First-principles data

- A15 trivanadium silicide: PBE E_form -0.47 eV atom⁻¹ [measured: formation enthalpy = -154.9 kJ/mol (cubic)]
- Sn3Ge4Si3 (space group Cm): r²SCAN E_form 0.12 eV atom⁻¹
- MnTe (space group P63/mmc), at 4 GPa: PBEsol (remark: doubtful) near-Fermi-level density of states (DOS, window half-width ≈ 0.2 eV) 0.579 states/eV per atom
- orthorhombic CsPbSnI₅ (space group #69): LDA E_form -1.27 eV atom⁻¹
- rhombohedral ordered Sc₀.₈In₀.₂N (space group #166), -1.5% isotropic strain within the (0001) plane: PBEsol V/N 11.2 Å³ per atom
- plumbous oxide, 2D form: PBE conduction band minimum below the vacuum level 2.06 eV
- trigonal FeCoNi (space group #156): r²SCAN near-Fermi-level density of states (DOS, window half-width ≈ 0.2 eV) 0.972 states/eV per atom, mean Fermi velocity ⟨vF⟩ 2.998 10⁵ m/s, spin polarization near the Fermi level -72.75 %, maximum local spin moment 2.766 μB
- tetragonal Mn₄AuZn₃ (space group #123), uniaxial [100] strain of -0.5%: LDA (VWN) net magnetization 1.67 μB/atom
- V₂MoO₈, 2D form, uniaxial Δa/a0 = +1% at fixed transverse dimensions, with a the shortest lattice vector: PBE (remark: doubtful) valence band maximum below the vacuum level 8.38 eV
- LiAgGa2 (space group Fm-3m), on the lattice of LiPdGa2: PBE near-Fermi-level density of states (DOS, window half-width ≈ 0.2 eV) 0.273 states/eV per atom, mean Fermi velocity ⟨vF⟩ 11.47 10⁵ m/s
- hexagonal WMoSe₂Te₂ (space group #187): PBE+D3(BJ) average electron effective mass 0.70 mₑ
- gray selenium (Se), -1.6% isotropic strain within the (0001) plane: PBE+D3(BJ) strain component in the direction normal to (0001) 0.904 %
- VCl2 (space group C2/m), +4.5% shear strain between [010] and [001]: PBE+D3(BJ) ⟨dNN⟩ 2.447 Å, shortest Cl–neighbor distance in the first coordination shell 2.447 Å, longest Cl–neighbour distance in the first coordination sphere 2.461 Å
- BiSbS₃, 2D form: PBE calculated bandgap energy 0.85 eV
- rhombohedral ordered PbSi₁.₅Ge₂.₅ (space group #160), constrained to the Sn₂Si₃Ge₅ lattice: r²SCAN+rVV10 near-Fermi-level density of states (DOS, window half-width ≈ 0.2 eV) 0.112 states/eV per atom
- Ta2CrN3 (space group P-62m), at 9 GPa: LAK near-Fermi-level density of states (DOS, window half-width ≈ 0.2 eV) 0.222 states/eV per atom, spin polarization near the Fermi level 54.99 %, maximum local spin moment 2.137 μB